Calculated properties

[r2SCAN+D3(BJ)] Bi2S3 (space group R-3m): theoretical band-gap energy = 1.01 eV [experiment: Bi2S3 (Pnma): band gap = 1.3 eV (direct)]